Calculated properties

crystal, symmetry, observed, method, bulk modulus [GPa]
Ba5Y3Se8, R-3m, -, r2SCAN, 53
KScO2, R-3m, -, r2SCAN, 109
Sc2TeSe2, Fddd, -, r2SCAN, 49
wurtzite indium monophosphide, -, "InP (zincblende, F-43m): bulk modulus 71.1 GPa (300 K, derived from measured elastic constants, ultrasonic wave velocity)", r2SCAN+rVV10, 70